crystal, symmetry, case, method, remark, result
NbAl3, I4/mmm, "interstitial O, most stable site, O next to 5 Al and 1 Nb, O taken from O2 gas", RPBE on rescaled r2SCAN geometries, not checked against measurements, energy of solution ΔE_sol (ZPE not included) -1.08 eV; solution energy including r2SCAN zero-point energy -1.07 eV
orthorhombic TiSi2, "Fddd, orthorhombic", "Pd-for-Ti substitution, rich limits from the elemental reference phases or the onset of spontaneous vacancy formation, neglecting secondary compound phases", optB86b-vdW on r2SCAN geometries, not checked against measurements, "solution energy of Pd under Ti-rich conditions, relative to bulk Pd 1.54 eV; solution energy of Pd under Si-rich conditions, relative to bulk Pd -0.11 eV"
an extra Mg atom in fluorosilicate glass (SiOF) with 7% F, -, "charge 0, mean over cells' lowest sites", DD-PBE0 on r2SCAN geometries, not checked against measurements; the glass is a bond-switching model, solution energy referenced to the isolated Mg atom -0.39 eV
added Be atom in a-Al2O3, -, "charge state 0, ground-state site in each structural model, averaged over models", DD-PBE0 on r2SCAN geometries, not checked against measurements; a learned potential made the glass, solution energy referenced to the isolated Be atom -2.94 eV
ZrB2, P6/mmm, interstitial Co, optB86b-vdW on r2SCAN geometries, not checked against measurements; may not be converged with the cell's size; it pushes an atom of B off its site, heat of solution of Co from bulk cobalt 6.07 eV
cubic OsAl, "Pm-3m, cubic", "B bound to the Al vacancy, B with 8 Os and 6 Al neighbors, incl. vacancy formation, μ_B from B2H6 with H2 released, μ_Al from pure Al", r2SCAN meta-GGA, not checked against measurements, energy of solution ΔE_sol (ZPE not included) 2.33 eV; E_sol (with ZPE) 1.92 eV
NbB2, P6/mmm, Cu on B's site, RPBE on r2SCAN geometries, not checked against measurements, solution energy of Cu relative to bulk Cu and bulk B 1.47 eV
non-crystalline SiCN hydrogenated to 21 at.% H (cell formula Si46N32C26H28), -, "one Ar atom, deepest energy well in a single cell, centered 2.35 Å from the closest atom of the undisturbed matrix, with a closest contact of 2.39 Å between Ar and H", r2SCAN+rVV10, not checked against measurements; the glass is a bond-switching model, incorporation energy relative to the isolated gas species (negative if bound) -0.25 eV; solution-energy zero-point correction ΔE_ZPE 0.01 eV
interstitial Cu solute atom in organically modified silicate glass (SiCOH) with two methyl groups to every three Si, -, "defect charge -1, EF at mid-gap, mean over cells (lowest-energy site in each)", r2SCAN+rVV10 on r2SCAN geometries, not checked against measurements; the glass is a bond-switching model, heat of solution relative to bulk Cu 4.20 eV; solution energy referenced to the isolated Cu atom 0.07 eV
extra Sr atom in organosilicate glass (SiCOH) with one methyl group to each Si, -, "defect charge +2, EF at mid-gap, mean over cells (lowest-energy site in each)", r2SCAN+rVV10 on r2SCAN geometries, not checked against measurements; the glass is a bond-switching model, heat of solution relative to bulk Sr -1.18 eV; solution energy referenced to the isolated Sr atom -3.15 eV
cubic CoAl, "Pm-3m, cubic", "C bound to the Al vacancy, C with 4 Co and 1 Al neighbors, incl. vacancy formation, μ_C from CH4 with H2 released, μ_Al from pure Al", PBEsol on rescaled r2SCAN geometries, "not checked against measurements; run without spin, though r2SCAN would give the crystal moments", energy of solution ΔE_sol (ZPE not included) 5.48 eV; solution energy including r2SCAN zero-point energy 4.93 eV
orthorhombic NiSi, "Pnma, orthorhombic", "Cl in an interstitial position, most stable site, Cl takes a site of Si and pushes that atom out, Cl next to 6 Ni and 3 Si, one Si atom moved from its own site to a site of Ni, host Ni displaced off the lattice sites, Cl taken from Cl2 gas", r2SCAN+rVV10 on rescaled r2SCAN geometries, "not checked against measurements; the small cell strains the interstitial, raising its energy", energy of solution ΔE_sol (ZPE not included) 4.57 eV; solution energy including r2SCAN zero-point energy 4.59 eV
cubic Fe, "Im-3m, cubic", "vacancy-trapped hydrogen, ferromagnetic phase, 5 Fe in the first shell of H, counting vacancy creation, H2 gas as the hydrogen source", r2SCAN on rescaled RPBE geometries, not checked against measurements; this functional tends to overestimate metals' moments, energy of solution ΔE_sol (ZPE not included) 1.68 eV; ZPE-corrected solution energy (ZPE from RPBE) 1.68 eV
hexagonal Ti5Si3, "P6_3/mcm, hexagonal", "Co-for-Ti substitution, lowest-energy inequivalent site, rich limits bounded by the elemental phases or spontaneous vacancy formation, competing compounds not considered", RPBE on r2SCAN geometries, not checked against measurements, "solution energy of Co under Ti-rich conditions, relative to bulk Co 0.81 eV; solution energy of Co under Si-rich conditions, relative to bulk Co -0.39 eV"
organosilicate glass (SiCOH) with CH3/Si = 2/3 (Si27C18O45H54 model), -, "one CH4 molecule, lowest-energy site in one cell, centered 2.68 Å from the nearest atom of the pristine glass, shortest H–H contact 2.36 Å", rev-vdW-DF2 on r2SCAN+rVV10 geometries, not checked against measurements; the glass is a bond-switching model, incorporation energy relative to the isolated gas species (negative if bound) -0.24 eV
added Ru atom in a-HfSiO4, -, "defect charge +1, EF at mid-gap, mean over cells (lowest-energy site in each)", HSE06 on r2SCAN geometries, not checked against measurements; a learned potential made the glass, solution energy referenced to the isolated Ru atom -2.74 eV